Simulation summary

Crystal, System, Method, Remark, Result
one Sc atom on free-standing monolayer 1H-WSe2 with a vacancy of one W and three of its Se neighbours (cut from the upper face), "where it lands from above, in a periodic sheet of 77 atoms", r2SCAN+rVV10, -, "top filled electronic level, measured from the vacuum level on the side where the atom sits -5.08 eV; ε_LUMO relative to E_vac on the atom's side -4.72 eV"
clean Al(111) single-crystal surface, "ordered monolayer of the amine C8H19N (R-NH2 → RNH2*, R = octyl), packing density 4.84 molecules/nm², 1 per supercell", optB88-vdW on rev-vdW-DF2 geometries, not checked against measurements; noisy by about 0.05 eV, Φ_bare 4.26 eV